DFT results

GGA-PBEsol run on sodium hydride (I4/mmm, no. 139), neutral H self-interstitial, +1% biaxial strain in the (001) plane, 32-atom supercell finished: net spin moment of the cell = 1 μB, largest spin moment on one atom = 0.028 μB
GGA-PBEsol run on fluorite-type cobalt disilicide (Fm3̄m, no. 225), (111) facet, thickness t = 12.3 Å finished: surface energy = 1.72 J/m2
HSE06@PBE run on α-cristobalite SiO2 (P41212), (001) surface, 10.3 Å film finished: calculated band gap = 5.71 eV; vs measured: bulk SiO2 (phase not stated): band gap = 8.8 eV
optB86b-vdW run on KI (Pm-3m), (110) surface, 15.4 Å film finished: electron affinity = 2.21 eV; vs measured: KI (Fm-3m): electron affinity = 1.2 eV
rVV10 run on YSc₂In₂N₅ (C2/m, no. 12), (110) facet, thickness t = 9.4 Å finished: ionization energy = 4.22 eV
rev-vdW-DF2 run on Ge2Sc2Se5 (P-3m1) finished: formation energy = -1.03 eV/atom
GGA-PBEsol run on magnesium orthosilicate (P3̄m1, no. 164), Cl at the O position (site 2 of 2), 1-in-24 replacement finished: substitution energy = 5.36 eV
GGA-PBE run on δ-titanium nitride, (110) facet, thickness t = 4.5 Å finished: surface energy = 2.80 J/m2
DFT-LDA run on C54-titanium disilicide, (100) facet, thickness t = 7.2 Å finished: work function = 4.14 eV; vs measured: TiSi2 (Fddd): work function = 4 eV (approximate mid-value of reported values)
GGA-PBEsol run on ZrTi₃Si₈ (Amm2, no. 38), Ga at the Si position (next to 4 Si and 4 Ti), 1-in-24 replacement finished: density of states within about 0.4 eV of the Fermi level = 0.274 states/eV per atom
GGA-PBEsol run on GaAl₂As₃ (P3m1, no. 156) finished: lattice constant a = 4.010 Å, lattice constant c = 9.816 Å, density = 4.232 g/cm³, mean distance to the nearest neighbour = 2.454 Å, shortest distance between two atoms = 2.452 Å
PBE+D3(BJ) run on Sn3S4Se2 (P-3m1), P substituting for Se, 1 in 8 (remark: doubtful: the moment doesn't fit the electron count, so bands are partly filled on this k-mesh) finished: net spin moment of the cell = 0.778 μB, largest spin moment on one atom = 0.155 μB